DFT results

| Formula | Space group | System | Method | Remark | Result |
|---|---|---|---|---|---|
| lithium hydroxide | P4/nmm, tetragonal | neutral Li self-interstitial, 48-atom cell, from the pure elements | DFT-PBEsol | doubtful: it includes the strain energy of another functional's geometry | ΔEf 0.64 eV |
| CsAcS2 | R3m, rhombohedral | neutral antisite Ac on the Cs sublattice, 28-atom cell, from the pure elements | r²SCAN+rVV10 | - | ΔEf 1.59 eV |
| RuCuAl3 | I4mm, tetragonal | neutral antisite Al on the Ru sublattice, 25-atom cell | DFT-PBEsol | - | N(E) within ~0.4 eV of EF 0.280 states/eV per atom |
| Ti2TeSe6 | C2/m, monoclinic | atomically thin sheet, 3 layers | HSE06+D3(BJ) | - | VBM depth below vacuum 5.57 eV |
| TiTaW (11-20) | P3m1, trigonal | 6.8 Å film | DFT-HSE06 | - | N(E) within ~0.2 eV of EF 0.898 states/eV per atom |
| Na4InBr5 | I4/m | (100) surface, 4.8 Å film | DFT (LDA) | - | VBM depth below vacuum 4.98 eV |
| Ga2AlN2As | Imm2, orthorhombic | - | DFT-r2SCAN | - | formation energy per atom -0.47 eV/atom |
| MgCdS2 | R3m | neutral Cd vacancy (site 1 of 2), 32-atom cell | DFT-r2SCAN | - | total magnetization of the cell 2 μB; largest atomic spin magnetic moment 0.403 μB |